Computed values

MGGAC gives Te₂P₂Se (space group R3̄m) a mean electron effective mass of 0.22 electron masses. rVV10 gives Hf₂PtSe₃Te₃ (space group Cm) a shear modulus (Hill average) of 18.76 GPa, a Young's modulus (Hill average) of 46.92 GPa and a Poisson's ratio (Hill average) of 0.251. GGA-PBEsol predicts that BaPtWO₆ (space group P312) has a lowest optical phonon at the zone centre (negative if imaginary) of 81.56 cm⁻¹, a mean electronic relative permittivity of 5.205 and a long-wavelength refractive index (mean over directions) of 2.281. r²SCAN gives Hf₂MnRh (space group P4/mmm) (uniaxial strain ∥ [110]: +1.6%, transverse dimensions constant) a density of states within about 0.2 eV of the Fermi level of 0.270 states/eV per atom, an energy relative to the unstrained cell of 3.699 meV/atom and a uniaxial stress, positive in tension of 4.528 GPa. PET-OMat-S (machine-learned potential) predicts that Sc₃AgIn₂ (space group P4/mmm) has a lowest optical phonon at the zone centre (negative if imaginary) of 73.12 cm⁻¹. DFT-LDA predicts that Ti3VC2Ge2 (space group P3m1) has a density of states within about 0.2 eV of the Fermi level of 0.553 states/eV per atom. LDA (VWN) predicts that Y2ScAlN4 (space group Pmmm) has a calculated band gap of 0.29 eV. TASK gives BiP5 (space group Cm) a calculated band gap of 0.49 eV. B3LYP gives KLuO2 (space group R-3m) a calculated band gap of 5.61 eV. HSE gives Ag₂CdGeS₂Se₂ (space group Fmm2) a calculated band gap of 1.18 eV. DFT-LDA predicts that Pt2CuAl (space group Fm-3m) has a volume of 13.3 Å³ per atom. DD-r2SCANH gives BaCa₃O₄ (space group Cmmm) (at the lattice parameters of BaSr₃O₄) a calculated smallest direct gap of 5.537 eV.